{"formula": "cell of 16 CaO formula units in the NaCl structure with 8 Zn substituting for Ca", "case": "one quasi-random realization, no residual stress", "xc": "LDA", "remark": "not checked against measurements", "E − [0.5 E(rs-CaO) + 0.5 E(wz-ZnO)] [meV per formula unit]": 197.2}